Computed values

| crystal | system | functional | remark | result |
|---|---|---|---|---|
| clean 2×1-reconstructed Si(001) surface | band of the rock of BH2 bonded to C and Si (mixed with the antisymmetric Si-C stretch of C bonded to B and three Si; one mode per cell) at the reacting site after the step BH3(g) → BH2* + H* (at the two atoms of one dimer (bare Si and bare C)), slab model with a cell area of 2.4 nm² | r2SCAN+rVV10 | the product may have lower forms | harmonic wavenumber 897 cm-1; harmonic frequency of the deuterated isotopologue (D replacing H) 772 cm-1 |
| α-cristobalite SiO2(101) slab bearing 4.9 single silanols (≡Si-OH) per square nanometer of surface | band of the Si-O stretch of OH bonded to Si (mixed with the motion of the slab's own bonds; the lower in wavenumber of 2 such; one mode per cell) at the reacting site before the step O-HfCl3* + H2O → O-HfCl2(OH)* + HCl (earlier: HfCl4 binds at O-H and loses Cl as HCl), slab model with a cell area of 1.6 nm² | rev-vdW-DF2 | such values missed their lab check in r2SCAN+rVV10 | harmonic wavenumber 903 cm-1 |